Task: estimate the DFT-PBEsol result for CoNiCuIn intermetallic in Pmmm.
Answer: volume 12.8 Å³/atom

Q: What does DFT-PBEsol give for Ga<sub>5</sub>N<sub>4</sub>Sb in Imm2 (remark: without LO-TO splitting)?
A: The highest zone-center phonon is 648 cm-1.

Q: What does DFT (r2SCAN) give for ordered Cd<sub>0.75</sub>Hg<sub>0.25</sub>Se<sub>0.5</sub>S<sub>0.25</sub>Te<sub>0.25</sub> in Cm?
A: The lowest optical phonon at the zone centre (negative if imaginary) is 18.91 cm⁻¹.

Task: estimate the hybrid DFT (HSE06) result for B1 BaO (ε<sub>biax</sub> = +0.5% in the (001) plane).
Answer: calculated band gap 3.24 eV
Experiment gives unstrained BaO (NaCl structure, Fm-3m) a band gap of 3.98 eV (2 K, direct, at X).

Task: estimate the PET-MAD-S 1.6 (machine-learned potential) result for ordered MgAs<sub>0.5</sub>P<sub>3.5</sub> in P1 (ε<sub>biax</sub> = +1% in the (001) plane) (remark: without LO-TO splitting).
Answer: highest zone-center phonon 453 cm-1

Q: What does DFT-PBEsol give for InAl<sub>2</sub>N<sub>3</sub> (indium aluminum nitride) in P3m1 (at a pressure of 4.5 GPa) (remark: without LO-TO splitting)?
A: The highest zone-center phonon is 804 cm-1.

Task: estimate the optB88-vdW result for Cd3Zn2SeS3Te in Cm (remark: doubtful: it includes the strain energy of another functional's geometry).
Answer: energy of mixing from Cd3Zn2Se4Te and Cd3Zn2S4Te in the Imm2 structure 0.984 meV/atom

Q: What does DFT-PBEsol give for Zr<sub>2</sub>NbAuN (zirconium niobium gold nitride) in P4/mmm?
A: The density is 9.835 g/cm³, the mean distance to the nearest neighbour is 2.326 Å, the lattice constant a is 4.459 Å, the lattice constant c is 4.130 Å and the mean distance from the Nb site to its 2 nearest neighbours is 2.065 Å.

Q: What does hybrid DFT (HSE06) give for HfTaAl<sub>2</sub> intermetallic in Cmmm?
A: The volume is 17.6 Å³/atom.

Task: estimate the revPBE0 result for ordered ZnS<sub>0.8</sub>Se<sub>0.2</sub> in R3m.
Answer: calculated smallest direct gap 3.366 eV

Q: What does AK13 give for ordered MgAl<sub>0.5</sub>In<sub>1.5</sub>Se<sub>4</sub> in R-3m?
A: The mean electronic relative permittivity is 5.764 and the long-wavelength refractive index (mean over directions) is 2.401.

Q: What does PBEsol+SOC give for PuCl3 in P63/m?
A: The largest spin moment on one atom is 4.644 μB and the largest orbital moment on one atom, in size is 3.408 μB.

Task: estimate the hybrid DFT (HSE06) result for K<sub>2</sub>PbI<sub>4</sub> (potassium lead iodide) in C2/m.
Answer: volume 45.3 Å³/atom

Q: What does PBEsol+D3 give for ordered Cd<sub>0.5</sub>Zn<sub>0.5</sub>SiAs<sub>2</sub> in I-4 (ε<sub>biax</sub> = +2% in the (100) plane)?
A: The energy relative to the unstrained cell is 6.638 meV/atom and the mean in-plane stress, positive in tension is 1.981 GPa.

Task: estimate the hybrid DFT (HSE06) result for B2 RuTi in Pm-3m (uniaxial strain ε = -4.5% along [111]).
Answer: lowest optical phonon at the zone centre (negative if imaginary) 228.7 cm⁻¹

Task: estimate the optB88-vdW result for Ca<sub>2</sub>Rh<sub>3</sub>Co intermetallic in R-3m.
Answer: magnetic moment 0.26 μB/atom